Simulation summary

Calculations on a-(TiO$_2$)$_{0.215}$(GeO$_2$)$_{0.062}$(La$_2$O$_3$)$_{0.026}$(TeO$_2$)$_{0.697}$ with r²SCAN+rVV10 (remark: a learned potential made the glass) yield a density of 5.141 g/cm³, a Young's modulus of 52.4 GPa, a mean coordination of the cations of 4.53, a mean bond length of 1.997 Å and a formation energy of -1.72 eV/atom.
Calculations on amorphous Al52La36Zr12 oxide with r²SCAN+rVV10 (remark: a learned potential made the glass) yield a density of 4.776 g/cm³, a Young's modulus of 100 GPa, a mean coordination of the cations of 5.53, a mean bond length of 2.174 Å and a formation energy of -3.49 eV/atom.
With r²SCAN with HSE06's shift, we obtain for amorphous Sn42In27Si25Al6 oxide (remark: a learned potential made the glass) a computed Tauc gap of 2.78 eV and a refractive index at 633 nm of 1.915.
Calculations on a-Si$_{58}$C$_{42}$ (density 2.506 g/cm³) with r2SCAN (remark: a learned potential made the glass) yield a static dielectric constant of 15.8.
Calculations on amorphous Ge30Ga8S62 with HSE06 (remark: a learned potential made the glass) yield a computed gap without tail states of 2.95 eV.
With HSE06, we obtain for a-Ge$_5$Si$_{11}$As$_{27}$Te$_{46.7}$Se$_{10.3}$ (at.%) (remark: a learned potential made the glass) a computed gap without tail states of 1.61 eV.
With r²SCAN+rVV10, we obtain for a-(SnO$_2$)$_{0.8}$(SiO$_2$)$_{0.147}$(In$_2$O$_3$)$_{0.053}$ (remark: a learned potential made the glass) a density of 5.994 g/cm³, a Young's modulus of 117 GPa, a mean coordination of the cations of 5.55, a mean bond length of 2.032 Å and a formation energy of -1.90 eV/atom.
With r2SCAN, we obtain for a-Si$_{0.7}$B$_{0.23}$Ba$_{0.07}$O$_{0.479}$N$_{0.89}$ (remark: a learned potential made the glass) a static dielectric constant of 6.89.
Calculations on a-(Ta$_2$O$_5$)$_{0.905}$(SiO$_2$)$_{0.095}$ with r²SCAN with HSE06's shift (remark: a learned potential made the glass) yield a computed Tauc gap of 4.76 eV and a refractive index at 633 nm of 2.068.
With r²SCAN with HSE06's shift, we obtain for a-Ge$_{11}$As$_{22}$Te$_{25}$Se$_{42}$ (at.%) (remark: a learned potential made the glass) a refractive index at 1550 nm of 3.047.
Calculations on a-(SiO$_2$)$_{0.83}$(La$_2$O$_3$)$_{0.17}$ with r²SCAN+rVV10 (remark: a learned potential made the glass) yield a density of 3.615 g/cm³, a Young's modulus of 65.2 GPa, a mean coordination of the cations of 4.80, a mean bond length of 1.974 Å and a formation energy of -3.21 eV/atom.
Calculations on a-(ZrO$_2$)$_{0.718}$(Y$_2$O$_3$)$_{0.282}$ with r²SCAN+rVV10 (remark: a learned potential made the glass) yield a density of 5.406 g/cm³, a Young's modulus of 133 GPa, a mean coordination of the cations of 6.57, a mean bond length of 2.213 Å and a formation energy of -3.75 eV/atom.
Calculations on amorphous Zn77Zr23 oxide with r²SCAN with HSE06's shift (remark: a learned potential made the glass) yield a refractive index at 633 nm of 2.048.
With r²SCAN+rVV10, we obtain for a-Ge$_{25}$Si$_{27}$Te$_{18}$Se$_{30}$ (at.%) (remark: a learned potential made the glass) a density of 4.204 g/cm³, a Young's modulus of 29.3 GPa, a mean coordination of 3.02, a mean bond length of 2.456 Å and a formation energy of -0.0851 eV/atom.
With r²SCAN with HSE06's shift, we obtain for a-(Al$_2$O$_3$)$_{0.376}$(HfO$_2$)$_{0.496}$(Y$_2$O$_3$)$_{0.128}$ (remark: a learned potential made the glass) a computed Tauc gap of 5.68 eV and a refractive index at 633 nm of 1.895.
Calculations on a-Si$_{0.58}$Al$_{0.33}$B$_{0.09}$O$_{0.804}$N$_{0.658}$ with r2SCAN (remark: a learned potential made the glass) yield a static dielectric constant of 7.87.
With r2SCAN, we obtain for amorphous W72N23Ni5 (remark: a learned potential made the glass) a density of 16.53 g/cm³, a mean coordination of 10.6, a mean bond length of 2.705 Å and a formation energy of 0.162 eV/atom.
With r²SCAN+rVV10, we obtain for amorphous Si88H12 at 2.144 g/cm³ (remark: a learned potential made the glass) a Young's modulus of 93.2 GPa, a mean coordination of 3.98, a mean bond length of 2.355 Å, a formation energy of 0.244 eV/atom and a pressure of 0.16 GPa.
Calculations on a-(SiO$_2$)$_{0.606}$(Al$_2$O$_3$)$_{0.143}$(TiO$_2$)$_{0.251}$ with r2SCAN (remark: a learned potential made the glass) yield a static dielectric constant of 6.97.
Calculations on amorphous Ta78Y22 oxide with r²SCAN with HSE06's shift (remark: a learned potential made the glass) yield a computed Tauc gap of 4.71 eV and a refractive index at 633 nm of 2.138.
With r²SCAN+rVV10, we obtain for a-Ge$_{27}$Sb$_{17}$Te$_{56}$ (at.%) (remark: a learned potential made the glass) a density of 5.660 g/cm³, a Young's modulus of 23.4 GPa, a mean coordination of 2.82, a mean bond length of 2.801 Å and a formation energy of 0.0401 eV/atom.
With r2SCAN, we obtain for amorphous Sn55Ga25Zn20 oxide (remark: a learned potential made the glass) a static dielectric constant of 13.9.
With r2SCAN, we obtain for a-Si$_{79}$C$_{16}$O$_5$ (at.%, density 2.169 g/cm³) (remark: a learned potential made the glass) a static dielectric constant of 14.2.
With r2SCAN, we obtain for a-(Al$_2$O$_3$)$_{0.471}$(HfO$_2$)$_{0.426}$(ZrO$_2$)$_{0.103}$ (remark: a learned potential made the glass) a static dielectric constant of 12.6.